Computed values

Crystal & Space group & Case & Theory & Remark & Result \\
\hline
GeHf$_{3}$SiTa & Aem2 & - & vdW-DF3-opt2 & doubtful: it includes the strain energy of another functional's geometry & formation energy per atom -0.65 eV per atom \\
GeLaZn & P6$_{3}$/mmc & - & OFR2 & - & mean density of states in a window of roughly ±0.2 eV centred on E$_{F}$ 0.662 states/eV per atom \\
A15 trivanadium silicide & Pm-3n & uniaxial strain ε = +0.5% along [110] & GGA-PBEsol & - & mean density of states in a window of roughly ±0.2 eV centred on E$_{F}$ 1.517 states/eV per atom; ΔE vs. the undeformed cell 0.094 meV/atom; σ$_{uniaxial}$ (tensile > 0) 0.767 GPa \\
Fe$_{3}$Ni & Cmmm & - & MS0 & - & formation energy per atom -0.01 eV per atom \\
As$_{2}$SSe$_{2}$ & C2/m & external pressure of 0.5 GPa & rMS-RPBEl & - & directionally averaged hole effective mass (harmonic mean) 0.438 m_0; optical transition energy (median) 2.961 eV \\
LiPt$_{2}$ & Fd-3m & - & SevenNet-0 (machine-learned potential) & - & lowest optical-branch frequency at the BZ center (negative for an imaginary mode) 44.11 1/cm \\
AsGa$_{4}$NP$_{2}$ & P3m1 & - & PBEsol+SOC & - & mean density of states in a window of roughly ±0.2 eV centred on E$_{F}$ 0.055 states/eV per atom \\
CrCu$_{2}$NZn & P4/mmm & biaxial ε$_{∥}$ = -3%, (001) plane & LDA & - & magnetic moment 0.19 μB per atom \\